La2ScMoO6 (P21/c, monoclinic); r2SCAN meta-GGA; D_calc: 6.42 g/cm3; cohesive energy (E_coh): 6.77 eV per atom